## SiH4* on Si-terminated NbSi2(10-12) precovered by CH3O* at 7.8 nm⁻², surface cell area 1.53 nm²
rev-vdW-DF2 results
remark: the surface itself rearranges; an adsorbed state may be short-lived; it may split as it lands
intramolecular Si–H bond length of the adsorbed species: 1.49 Å

## Si3H8 adsorbed on Si-terminated NiSi2(111) precovered with 15.6 Si per nm², 1.15 nm² cell
rev-vdW-DF2 results
intramolecular Si–H bond length of the adsorbed species: 1.50 Å
Si-Si bond length of the adsorbed species: 2.35 Å